{"formula": "Bi2O2Se", "sg": "I4/mmm", "case": "(101) surface, 11.1 Å film", "observed": "Bi2O2Se (I4/mmm): ionisation energy 5.1 eV (n-type, valence band level)", "xc": "DFT (LDA)", "ionization potential [eV]": 4.84}
{"formula": "SnO (tin monoxide)", "case": "In-on-Sn substitution (InSn) in a sheet, 12.5% In", "xc": "DFT-PBEsol", "height between the outermost atoms [Å]": 2.379, "mean distance from the doped site to its 4 nearest neighbours [Å]": 2.219, "change in area per atom [%]": 1.124}
{"formula": "SiO2", "case": "(0001) film, about 9 Å thick, with S for the outermost O", "xc": "DFT (LDA)", "electron affinity [eV]": 4.33}
{"formula": "HfSTe", "sg": "P-6m2, No. 187", "xc": "vdW-DF2", "density of states within about 0.4 eV of the Fermi level [states/eV per atom]": 0.555}
{"formula": "BiSbTe3", "sg": "R3m", "case": "sheet, 1 layer", "xc": "PBE+D3", "hole mass (harmonic mean over directions) [m_e]": 0.343}
{"formula": "Janus SnSSe", "sg": "P3m1", "case": "sheet, 1 layer", "xc": "PBE+D3(BJ)", "remark": "doubtful", "electron affinity [eV]": 5.36}
{"formula": "Mo2SSe2Te", "sg": "P3m1, No. 156", "case": "Sb-on-Te substitution (SbTe) (site 2 of 2), 1 in 6", "xc": "r2SCAN+D3(BJ)", "substitution energy [eV]": 0.91}
{"formula": "GaAl2SbAs2", "sg": "I-4m2, No. 119", "case": "(100) slab, 8.4 Å film", "xc": "PBE+D3", "electron affinity [eV]": 4.04}
{"formula": "Sn6Ge3PbSi2", "sg": "C2, No. 5", "xc": "DFT-PBE", "energy of formation [eV per atom]": 0.11}
{"formula": "Cd4Te2SeS", "sg": "P-42m, No. 111", "xc": "DFT-PBEsol", "density [g/cm³]": 5.665, "mean distance to the nearest neighbour [Å]": 2.626, "lattice constant a [Å]": 6.217, "lattice constant c [Å]": 6.188, "mean distance from Se to its 4 nearest neighbours [Å]": 2.655, "mean distance from Te to its 4 nearest neighbours [Å]": 2.773}
{"formula": "ordered Mg0.5Zn0.5O", "sg": "I41/amd, No. 141", "xc": "DFT-PBEsol", "energy of formation [eV per atom]": -2.11}
{"formula": "ordered Ga0.5Al0.5Bi", "sg": "P-4m2, No. 115", "case": "neutral Bi-on-Ga antisite (BiGa), 32-atom cell", "xc": "DFT-PBE", "mean outward shift of the defect site's first shell of neighbours [Å]": 0.291, "largest shift of a host atom [Å]": 0.291}
{"formula": "CdO", "sg": "Fm-3m", "xc": "PBE+D3(BJ)", "remark": "doubtful", "density of states within about 0.4 eV of the Fermi level [states/eV per atom]": 0.047}
{"formula": "In2AlAsSb2", "sg": "Cm, No. 8", "case": "Ge-on-Al substitution (GeAl), 1 in 5", "xc": "SCAN", "calculated widest gap near the Fermi level [eV]": 0.268, "calculated gap between filled and empty levels [eV]": 0.000}
{"formula": "MnFe2Pt4Ni5", "sg": "P4mm", "xc": "r2SCAN+rVV10", "remark": "doubtful: it includes the strain energy of another functional's geometry", "energy of formation [eV per atom]": -0.26}
{"formula": "B2 rubidium chloride", "case": "(110) slab, 8.2 Å film", "observed": "bulk RbCl (NaCl structure, Fm-3m): band gap 8.5 eV", "xc": "LAK", "calculated band gap [eV]": 5.03}